formula & symmetry & functional & site-resolved magnetic moment (Cu) [μB] \\
\hline
CaCuMg6O8 & P4/mmm & r²SCAN+U & 0.65 \\